First-principles data

Formula & System & measured & Functional & Calculated widest gap near the Fermi level [eV] & Calculated gap between filled and empty levels [eV] & Net spin moment of the cell [μB] & Largest spin moment on one atom [μB] \\
\hline
wurtzite CdSe & Mn_Cd defect, 1 in 18 & undoped CdSe (P63mc): band gap = 1.74 eV (300 K) & DFT-HSE06 & 1.518 & 1.518 & 5 & 4.567 \\